| formula | case | method | initial-state Bader charge of O (no core hole) [e] | q_Bader(O) with the core hole (hole charge included) [e] | extra electrons in the adsorbate's Bader volumes with the core hole relative to the ground state (overestimate of charge transfer) |
|---|---|---|---|---|---|
| hydroxylated (-111) surface of monoclinic HfO2 with 2.3 terminal and 2.3 bridging OH groups per nm² | O atom (bonded to C) of intact adsorbed RuCpEt(CO)2, adsorbed at an areal density of 0.76/nm² | r2SCAN on r2SCAN+rVV10 geometries | -1.15 | -0.68 | 0.09 |